DFT results

Task: estimate the DFT-LDA result for a 2D sheet of SnAs [R3m] (layer count 3) (remark: doubtful).
Answer: ionization potential 4.64 eV

Task: estimate the r2SCAN meta-GGA result for EuNiSi2 [Cmcm] (remark: not the ground state).
Answer: D(E) averaged from about 0.4 eV below to about 0.4 eV above E_F 1.537 states/eV per atom, spin polarisation near the Fermi level 73.90 % and maximum local spin moment 6.679 μB

Q: What does HSE06 hybrid DFT give for the neutral W vacancy in WRu3Si2 [P4/mmm] (relative to the pure elements, supercell of 24 atoms) (remark: doubtful: it includes the strain energy of another functional's geometry)?
A: The defect formation enthalpy ΔH_f is 3.15 eV.

Q: What does vdW-DF2 give for a substitutional W impurity at the Mo site in TiNbMo [P3m1] (1 of 9 replaced) (remark: doubtful: it includes the strain energy of another functional's geometry)?
A: The substitution energy is 0.17 eV.

Q: What does r2SCAN meta-GGA give for the (11-20) surface of Nb2CuC [P6_3/mmc] (slab thickness = 4.7 Å)?
A: The surface energy per unit area is 2.40 J m⁻².

Q: What does PET-OMAD-S (machine-learned potential) give for BaAg3Sb2 [C2/m]?
A: The ΔE_f is -0.39 eV per atom.

Task: estimate the r2SCAN meta-GGA result for Y3Pd2In3 [P31m].
Answer: length of lattice vector a 7.640 Å and c-axis length 3.699 Å

Q: What does MVS give for Li2AgAsSe4 [I-42m]?
A: The hole eff. mass (directional harmonic avg.) is 1.347 mₑ.